Calculated properties

According to DD-PBE0 on HSE06 geometries, a W interstitial defect in GaN (charge +2, spin 1, about Cs symmetry, nucleus: Ga with 4 N at 1.90 to 2.00 Å, 2.84 Å from the atom with the most spin, mean of 2 alike) has a ⁶⁹Ga quadrupolar coupling constant C_Q of -23.4 MHz and a net spin within the atom's Voronoi cell of 0.016 electrons.

According to hybrid DFT (HSE06), a complex of Li substituting for Ga and S substituting for O in monoclinic Ga₂O₃ (charge -1, spin 1/2, on the Ga site with 4 O at a mean 1.84 Å and the O site with 3 Ga at a mean 1.91 Å, about Cs symmetry, nucleus: Ga with 4 O at 1.79 to 1.88 Å, 3.36 Å from the atom with the most spin, mean of 2 alike) (remark: this charge is never the stable one) has a ⁶⁹Ga quadrupolar coupling constant C_Q of 23.0 MHz, a quadrupolar asymmetry parameter η_Q of 0.81, a net spin within the atom's Voronoi cell of -0.001 electrons, a s contribution to the site's PAW-sphere spin magnetisation of -0.001 electrons and a PAW-sphere p spin population of the atom of -0.001 electrons.